Within DD-r²SCAN, Sn on Hf's site next to a vacancy of O in monoclinic HfO2 (P21/c) (on the O site with 3 Hf neighbours at a mean 2.08 Å, net spin 1 μB at charge +1 and 0 μB at charge 0) (remark: one charge is never the lowest (negative U); the host also self-traps holes; such values missed their lab check) is found to have an emission bandwidth at 0 K for hole capture by a center of charge 0 of 0.50 eV.